{"compound": "(B4P5H20)(BF4)", "space_group": "P1", "method": "DFT (r2SCAN)", "mean atomic volume [A^3/atom]": 11.5}
{"compound": "Sc3Mg7N2 (scandium magnesium nitride)", "space_group": "P-3m1", "method": "DFT (r2SCAN)", "mean atomic volume [A^3/atom]": 19.2}